Calculated properties

1. ordered CoGa₀.₅Al₀.₅ (No. 123), uniaxially strained by +3% along [110]: WC density of states within about 0.2 eV of the Fermi level 0.540 states/eV per atom, mean Fermi velocity 2.487 10⁵ m/s
2. Mo₂Al₃ (No. 139): LDA density of states within about 0.2 eV of the Fermi level 0.525 states/eV per atom
3. NbMn (No. 65): r2SCAN density of states within about 0.2 eV of the Fermi level 1.060 states/eV per atom, mean Fermi velocity 4.552 10⁵ m/s, spin polarisation near the Fermi level -11.68 %, largest spin moment on one atom 2.610 μB
4. PtNi3GeSi3 (Pm): r2SCAN density of states within about 0.2 eV of the Fermi level 0.277 states/eV per atom
5. ordered WGe₀.₅Si₀.₅ (No. 187): revPBE density of states within about 0.2 eV of the Fermi level 0.338 states/eV per atom, mean Fermi velocity 4.500 10⁵ m/s
6. Cu3Au-type Pt₃Zn: LDA density of states within about 0.2 eV of the Fermi level 0.972 states/eV per atom, mean Fermi velocity 3.817 10⁵ m/s
7. NbMoS₂Se₂ (No. 187), biaxially strained by -1.5% in the (0001) plane: LDA density of states within about 0.2 eV of the Fermi level 0.476 states/eV per atom
8. Ba₂TiTaO₆ (No. 123), uniaxially strained by +0.8% along [001]: revPBE density of states within about 0.2 eV of the Fermi level 0.254 states/eV per atom, energy relative to the unstrained cell 0.626 meV/atom, uniaxial stress, positive in tension 1.614 GPa
9. NbSnO₄ (No. 65), at 6 gigapascals: vdW-DF2 density of states within about 0.2 eV of the Fermi level 0.291 states/eV per atom
10. PtNi₃Si₄ (No. 65), lattice parameters set to PtNi₃Al₄ values: PBE density of states within about 0.2 eV of the Fermi level 0.365 states/eV per atom
11. CuPt7 (Fm-3m), -1% uniaxial strain along [110]: PBEsol density of states within about 0.2 eV of the Fermi level 1.193 states/eV per atom, energy relative to the unstrained cell 1.207 meV/atom, uniaxial stress, positive in tension -2.785 GPa
12. CdMg₂Bi₂ (No. 164): PBE+D3 density of states within about 0.2 eV of the Fermi level 0.288 states/eV per atom